monoclinic HfO₂ (P2₁/c), substitutional calcium impurity at the hafnium site neighboring a substitutional tungsten impurity at the hafnium site, charge -2, spin 1, about C1 symmetry, nucleus: O with 1 W at 1.97 Å, 1 Hf at 2.00 Å and 1 Ca at 2.34 Å, 1.97 Å from the atom with the most spin / PBEsol on HSE06 geometries / ¹⁷O isotropic hyperfine coupling constant: 1.90 MHz / ¹⁷O dipolar hyperfine coupling T (A∥ = a_iso + 2T): -2.72 MHz / ¹⁷O nuclear quadrupole coupling e²Qq/h: -2.43 MHz / local spin population from Voronoi analysis: 0.076 electrons
monoclinic ZrO₂, substitutional magnesium impurity at the zirconium site neighboring a substitutional tantalum impurity at the zirconium site, charge -2, spin 1/2, about C1 symmetry, nucleus: O with 1 Ta at 2.02 Å and 2 Zr at 2.09 to 2.14 Å, 2.02 Å from the atom with the most spin / r²SCAN on HSE06 geometries (remark: in a test radical the isotropic part was over 25% off the all-electron value) / ¹⁷O isotropic hyperfine coupling constant: 0.37 MHz / ¹⁷O dipolar hyperfine coupling T (A∥ = a_iso + 2T): -2.21 MHz
alpha-Al₂O₃ (R-3c), substitutional carbon impurity at the aluminum site neighboring a substitutional zirconium impurity at the aluminum site, charge +1, spin 1/2, about C3 symmetry, nucleus: O with 2 Al at 1.77 to 1.80 Å and 1 Zr at 2.00 Å, 2.66 Å from the atom with the most spin, mean of 3 alike / r²SCAN on HSE06 geometries (remark: this charge is never the stable one; in a test radical the isotropic part was over 25% off the all-electron value) / ¹⁷O isotropic hyperfine coupling constant: -7.81 MHz / ¹⁷O dipolar hyperfine coupling T (A∥ = a_iso + 2T): -3.46 MHz